Simulation summary

[transition-state theory on optB88-vdW//r2SCAN+rVV10 (no better than guessing on published processes)] clean (111) surface of copper in comparison with amorphous SiO2 bearing 4.1 OH per square nanometer, initial uptake of methoxo(methyl)bis(methylcyclopentadienyl)hafnium after the inhibitor acetic acid (100 Pa; a full layer wherever it stays), precursor at 10 Pa (remark: r2SCAN+rVV10 missed its lab check on sticking probabilities; first steps on ideal surfaces, not a film's selectivity; one patch of a glass that a learned potential made; the limits are for a further step that takes 1 s or no time; the reference surface relaxed to a lower form; the slab has a lower form; this approach missed its lab check on selectivity; uptake on Cu(111) is rough; uptake on SiO2 may be too low): minimum log10 ratio of the uptake rate on Cu(111) to that on SiO2 at 150 °C = -15.7, orders of magnitude by which uptake on Cu(111) is faster than on SiO2 at 150 °C, upper limit = -13.4